At the HSE12 level, a sheet of Hf2STe3 (C2/m) (3 layers) (remark: doubtful) shows an electron affinity of 4.69 eV.
According to rMS-RPBEl, the (110) face of LaNiBi (F-43m) (t_film = 11.7 Å) has an electron affinity of 3.07 eV.